Q: What does r2SCAN give for Zr3TaNb8 (space group R3m) (biaxial ε∥ = +1%, (10-10) plane)?
A: The N(E) within ~0.4 eV of EF is 1.463 states/eV per atom, the strain energy Es is 1.680 meV/atom and the mean biaxial stress (tension positive) is 1.365 GPa.

Q: What does PET-OMat-S (machine-learned potential) give for FeNb2S6 (space group Cc) (remark: doubtful: it includes the strain energy of another functional's geometry)?
A: The E_form is -0.80 eV/atom.

Task: estimate the PET-OMat-S (machine-learned potential) result for ZrNb2Si2C5 (space group P3m1) (P3m1 order with 20% unlike pairs).
Answer: average volume per atom 13.2 Å³/atom

Task: estimate the HSE06 result for zinc telluride (space group P6422) (pressure: 6 GPa).
Answer: volume change -8.848 %

Q: What does AM05 give for Mg4S2SeTe (space group P3m1) (biaxial ε∥ = -1%, (0001) plane)?
A: The calculated lowest direct band-gap energy E_dir is 1.410 eV.

Task: estimate the PBEsol result for Sc5In3 (space group C2/m).
Answer: shortest interatomic distance involving In 2.927 Å

Q: What does HSE06+D3(BJ) give for CH7P7O4 (space group Pc) (pressure: 1.5 GPa) (remark: doubtful)?
A: The me* is 2.26 mₑ.

Task: estimate the WC result for TaW2Ag (space group Fm-3m).
Answer: N(E) within ~0.2 eV of EF 0.911 states/eV per atom

Q: What does PBEsol give for ordered In0.5Ga0.5P (space group R3m) (R3m chemical order, 12% hetero-pairs)?
A: The E_form is -0.27 eV/atom.

Q: What does SG4 give for Ta3NbMo2 (space group I4/mmm) (+0.5% biaxial strain in the (001) plane)?
A: The average volume per atom is 16.9 Å³/atom.

Q: What does HSE06 give for Y3PdIn5 (space group P-62m) (uniaxial [1-100] strain of +0.75%)?
A: The N(E) within ~0.2 eV of EF is 0.248 states/eV per atom, the strain energy Es is 0.447 meV/atom and the uniaxial stress σ (positive in tension) is 0.776 GPa.

Q: What does PET-OMat-S (machine-learned potential) give for MgNa2SnSe4 (space group I-4) (remark: doubtful: it relaxed to a cell whose proportions differ from the given one's by over 8%)?
A: The C44 is 12.74 GPa, the isotropic Poisson ratio (VRH) is 0.346, the speed of sound (longitudinal, polycrystalline) is 3.237 km/s, the polycrystalline transverse sound velocity is 1.569 km/s and the Debye temperature from elastic wave velocities is 167.4 K.

Q: What does HSE06 give for Ba2TiSnO6 (space group P4/mmm) (P4/mmm chemical order, 67% hetero-pairs)?
A: The calculated E_gap is 4.07 eV.

Q: What does r2SCAN+D3(BJ) give for ordered TiCl1.5Br1.5 (space group Amm2)?
A: The average volume per atom is 25.9 Å³/atom.

Task: estimate the r2SCAN-L result for C10H4Br4N2 (space group Cc).
Answer: mh* (harmonic average over directions) 6.289 mₑ

Task: estimate the PBEsol result for Ru3ZnSi2 (space group P4/mmm) (pressure: 3 GPa).
Answer: N(E) within ~0.2 eV of EF 0.623 states/eV per atom